{"compound": "the gas-phase ligand exchange WO2Cl2 + SiH(CH3)3 → WH(O)2Cl + SiCl(CH3)3", "method": "CCSD(T)//ωB97X-D3(BJ)", "remark": "not checked against measurements; its basis overbinds saddles with such heavy atoms, so the barrier is probably too low", "enthalpy barrier at 298 K with respect to the free reactants on the singlet potential energy surface [kJ mol⁻¹]": 72.7}